Calculated properties

(010)-oriented In2AlP3 surface (space group Imm2), 6.1 Å film | DFT-PBEsol | electron affinity (EA): 4.68 eV
NaScZn4N4 (space group P2/m), (100) surface, 5.8 Å film | r2SCAN+D3(BJ) | electron affinity (EA): 2.62 eV
In5GaTe3Se3 (space group Cm), sheet, 2 layers | PBE+D3(BJ) (remark: doubtful) | electron affinity (EA): 4.28 eV
BiSb3O4Br4, sheet | DFT-r2SCAN (remark: doubtful) | electron affinity (EA): 4.78 eV
HfMoN2O2 (space group C2/m), (110) surface, 11.2 Å film | HSE06@PBE | electron affinity (EA): 3.94 eV
(001)-oriented wolframite-type scandium tantalate surface (space group P2/c), 10.2 Å film | DFT-PBEsol | electron affinity (EA): 3.45 eV
In6Te3Se2S, sheet | DFT-PBE (remark: doubtful) | electron affinity (EA): 4.21 eV
I-copper tungsten sulfide (space group I-42m), sheet, 3 layers | DFT-HSE06 | electron affinity (EA): 4.08 eV
(11-20)-oriented wurtzite gallium arsenide surface (space group P63mc), 10.0 Å film | HSE06@PBE | electron affinity (EA): 3.65 eV [experiment: GaAs (cubic, F-43m): electron affinity 4.07 eV]
hafnium disulfide, sheet | vdW-DF-cx | electron affinity (EA): 5.19 eV
wurtzite ZnTe (space group P63mc), (11-20) surface, 10.7 Å film | HSE06@PBE | electron affinity (EA): 2.94 eV [experiment: ZnTe (zincblende, F-43m): electron affinity 3.53 eV]
(110)-oriented zinc-blende hafnium carbide surface (space group F-43m), 3.6 Å film | DFT (LDA) | electron affinity (EA): 3.52 eV
MgCd2Cl6 (space group P-31m), sheet, 2 layers | PBE+D3(BJ) | electron affinity (EA): 3.99 eV
(100)-oriented LaAlTe3 surface (space group I-4m2), 8.8 Å film | PBE+D3(BJ) | electron affinity (EA): 5.11 eV
(001)-oriented rutile germanium dioxide surface (space group P42/mnm), 10.2 Å film | DFT-r2SCAN | electron affinity (EA): 5.88 eV
monoclinic HfO2 (space group P21/c), (001) surface, 10.5 Å film | r2SCAN+D3(BJ) | electron affinity (EA): 2.80 eV [experiment: HfO2 (phase not stated): electron affinity 2.5 eV]